{"formula": "2H-MoS2 (P63/mmc) substitutionally doped with oxygen to 7.7×10²⁰ cm⁻³ (2.08% of the sulfur sites)", "case": "bulk layered crystal, periodic array of neutral dopants, at the undoped r2SCAN+rVV10 lattice, no spin-orbit coupling", "xc": "TASK on r2SCAN+rVV10 geometries", "remark": "not checked against measurements", "energy of the conduction valley at K relative to the valley between Γ and K (undoped host) [eV]": -0.071, "change on doping in the energy of the conduction valley at K relative to the valley between Γ and K [eV]": -0.072}